formula & case & functional & remark & result \\
\hline
near-interface Si dangling bond with two Si neighbours and one O neighbour in Al:HfO$_2$/SiO$_2$/Si(001) & 0.5 Å into the Si from interface 1, the upper (001) face of Si against SiO2, total charge 0, reaction: Si• + H2 → Si-H + H & RPBE & one path at one site in one model; the end is hardly a minimum; the same calculation in HSE06 missed its lab check & energy of the final state relative to the neutral dangling bond alone and H2 in the gas 1.22 eV \\
clean amorphous HfO$_2$ surface & - & PBEsol ΔSCF on r2SCAN+rVV10 geometries & its lab check passed, but had no case like this; one small patch, and a learned potential made the glass & core-level O 1s binding energy (interior line, about 5 Å deep, from the vacuum level, calibrated to one measured line) 535.77 eV \\
diamond cubic silicon & substitutional tin next to the carbon interstitial ($\mathrm{Sn_{Si}}$–$\mathrm{C_{i}}$), charge 0, Cs symmetry, atom: the defect's C, with 3 Si as neighbours & DFT (r2SCAN) & - & single-atom (Einstein) wavenumber (stiffest axis, with all other atoms held) 961 cm-1; single-atom (Einstein) wavenumber (middle axis, with all other atoms held) 768 cm-1; single-atom (Einstein) wavenumber (softest axis, with all other atoms held) 188 cm-1 \\
Co(Me-amd) adsorbed on Co(0001) & Me-amd: N,N'-dimethylacetamidinate & RPBE//rev-vdW-DF2 & the same calculation in rev-vdW-DF2 missed its lab check & formation energy (against Co(s), CH4(g), NH3(g) and H2(g)) 6.35 eV \\
amorphous SiO$_2$ with 4.1 OH/nm² & band of the C-H stretch of CH3 bonded to N (one mode per cell) at the reacting site after the step O-H* + SiMe3(NMe2) → O-SiMe2(NMe2)* + CH4, 1.5 nm² cell & r2SCAN+rVV10 & not checked against measurements; one small patch, and a learned potential made the glass; noisy force constants; the product may have lower forms & infrared intensity (per cell, field normal to the surface) 1.4 km/mol \\
cubic aluminum antimonide & titanium interstitial ($\mathrm{Ti_{i}}$) & DD-RSH-CAM & a lower state may be missing; a less sure level; this method missed its lab check on levels & zero phonon line (electron capture at charge +2) 1.34 eV; relaxation energy (electron capture at charge +2) 0.11 eV; mean phonon energy (electron capture at charge +2) 34 meV; lower bound on the Huang Rhys factor (electron capture at charge +2) 3.1; classical barrier to nonradiative capture (electron capture at charge +2) 3.62 eV; emission peak if radiative (electron capture at charge +2) 1.24 eV \\
Al(CH3CH(CH2)CH3) adsorbed on Al-terminated θ-CuAl2(001) & - & rev-vdW-DF2 & this method missed its lab check & formation energy (against Al(s), CH4(g) and H2(g)) 2.21 eV \\
a-In-Ga-O (cation ratio In:Ga = 1:5) & Ga atom (bonded to 5 O at 1.81 to 2.22 Å), defect-free, quenched sample 2 & r2SCAN with semicore states & such values missed their lab check; a learned potential made the glass & quadrupole coupling C_Q of ⁷¹Ga 27.4 MHz \\
Ge(100)-(2×1), with one H on each dimer atom & band of the umbrella of CH3 bonded to N (3 modes per cell) at the reacting site after the step Ge-H* + Hf(NEtMe)4 → Ge-Hf(NEtMe)3* + HNEtMe, 1.3 nm² cell & r2SCAN+rVV10 & the product may have lower forms & share of the named motion in the band 79 % \\
polar Pca2₁ HfO$_2$ with cation-site Gd and anion-site F fractions of 3.12% and 1.56% respectively & stress-free, one quasi-random Hf31GdO63F cell, uniform polarization reversal through the tetragonal structure & DFT (PBEsol) & not checked against measurements & switching barrier 76.3 meV per formula unit; energy of the reversed state relative to the start, with the dopants left in place 2.5 meV per formula unit; spontaneous polarization (half the charge switched along c) 52.4 μC/cm² \\
gas-phase protolysis Ru(C2H5)Cp(CO)2 + CH3OH → Ru(C2H5)(CH3O)(CO)2 + CpH & - & transition-state theory with Eckart tunneling on ωB97M-V//ωB97X-D3(BJ) & this method missed its lab check on rates; part of the path wasn't followed, so the barrier may be higher & log10 of the reaction probability per collision (100 °C, high-pressure limit) -25.3; log10 of the reaction probability per collision (200 °C, high-pressure limit) -21.1; log10 of the reaction probability per collision (300 °C, high-pressure limit) -18.4; log10 of the reaction probability per collision (400 °C, high-pressure limit) -16.5 \\
(0001) face of wurtzite-structure ZnO after hydroxylation, carrying 5.6 OH bridges per nm² & C atom (in C2F3O2; bonded to 3 F and C) of the adsorbed product of the step OH* + CF3COOH → O2CCF3* + H2O, coverage 0.92 per nm² & r2SCAN ΔSCF on r2SCAN+rVV10 geometries & its lab check passed, but had no case like this; the slab has an unscreened polarization field; the slab's own field lowers the top's lines by roughly 0.2 eV against the substrate's; the product may have lower forms; less sure, as electrons probably drifted into a level that the hole pulls down & core-level C 1s binding energy (from the vacuum level of the adsorbate-free surface, calibrated to one measured line) 296.08 eV \\